First-principles data

We ran r²SCAN on Ir3Mo (P6_3/mmc, #194) (under biaxial strain of +1.5% in the (0001) plane, other dimensions fixed) and found that its lowest optical phonon at the zone centre (negative if imaginary) is 92.70 cm⁻¹. When YLuV2Se8 (I-4) (-0.75% biaxial strain in the (001) plane) is calculated with GGA-PBEsol, the energy relative to the unstrained cell is 0.799 meV/atom and the mean in-plane stress, positive in tension is -0.716 GPa. We ran HSE12s on YIr2GeP (I4mm) and found that its density of states within about 0.2 eV of the Fermi level is 0.273 states/eV per atom. We ran HSE on CdBe3SeTe3 (Amm2) and found that its theoretical smallest direct gap is 2.663 eV and its hole mass (harmonic mean over directions) is 0.315 m_e. When MgYAuAg (F-43m) is calculated with mBEEF, the density of states within about 0.2 eV of the Fermi level is 0.559 states/eV per atom and the mean Fermi velocity is 6.592 10⁵ m/s. We ran HSE on Lu2LaNO2 (P-3m1, #164) and found that its theoretical band gap is 0.00 eV. We ran r²SCAN on AuCsBr6 (R-3, #148) (remark: doubtful) and found that its mean electronic relative permittivity is 6.305 and its long-wavelength refractive index (mean over directions) is 2.511. We ran PET-OMat-S (machine-learned potential) on NiSbSe (Pmn2_1, #31) and found that its energy of formation is -0.29 eV per atom. We ran MACE-MPA-0 (machine-learned potential) on ordered Zr0.5Ti0.5NiGe2 (P4mm, #99) (10 GPa) and found that its lowest optical phonon at the zone centre (negative if imaginary) is 97.99 cm⁻¹. We ran GGA-PBEsol on Cu3V (Pm-3m, #221) and found that its energy of formation is 0.26 eV per atom. We ran TASK on Sc2H2IBr3 (P3m1, #156) and found that its theoretical band gap is 2.69 eV. We ran PET-MAD-S 1.6 (machine-learned potential) on PbSi3 (P3m1, #156) and found that its volume is 24.8 Å³ per atom. We ran EV93 on Ag2MgSiS4 (I-4, #82) and found that its mean electronic relative permittivity is 5.126, its long-wavelength refractive index (mean over directions) is 2.264 and its birefringence (extraordinary less ordinary index) is -0.077. When CsVOBrCl3 (P1) is calculated with DD-r2SCANH, the theoretical band gap is 3.62 eV. We ran GGA-PBEsol on KAsF4 (C2, #5) (under biaxial strain of +1.5% in the (001) plane) (remark: without LO-TO splitting) and found that its top optical phonon is 590 cm⁻¹. We ran PET-OMat-S (machine-learned potential) on Ga5P2AsBi2 (C2, #5) and found that its volume is 25.9 Å³ per atom.